With BEEF-vdW, we obtain for the (100) surface of SrZn3 (C2/m) (15.2 Å film) a DOS within ~0.4 eV of E_F of 0.543 states/eV per atom.
Calculations on the tetragonal TaCu2Al(110) surface (P4mm, No. 99) (t_film = 8.0 Å) with WC yield a workfunction of 4.2 eV.
With DFT-r2SCAN, we obtain for the monoclinic Mg7In2Ga2(100) surface (C2/m, No. 12) (t_film = 10.3 Å) a workfunction of 3.7 eV.
Calculations on the trigonal FeCoNi2(10-10) surface (P-3m1, No. 164) (t_film = 6.4 Å) with DFT-HSE06 (remark: doubtful: it includes the strain energy of another functional's geometry) yield a surface energy per unit area of 1.5 J/m².
With DFT-PBEsol, we obtain for the (100) surface of CdSn2Te3 (I4/mmm) (6.6 Å film) a DOS within ~0.2 eV of E_F of 0.376 states/eV per atom.
With DFT (LDA), we obtain for the Bi_{Te} defect (site 3 of 4) in orthorhombic TiMo3Te8 (Pmm2, No. 25) (on 1 of 16 sublattice sites) (remark: doubtful: it includes the strain energy of another functional's geometry) an energy of substitution of 1.2 eV.
Calculations on tetragonal ordered Mg0.5Zn0.5Zr2 (P4/mmm, No. 123) with OFR2 yield a DOS within ~0.4 eV of E_F of 0.962 states/eV per atom.
With DFT-HSE06, we obtain for the Cl_{B} defect (9-fold site) in monoclinic Ba2Pd5B4 (C2/m, No. 12) (on 1 of 12 sublattice sites) a DOS within ~0.4 eV of E_F of 0.187 states/eV per atom.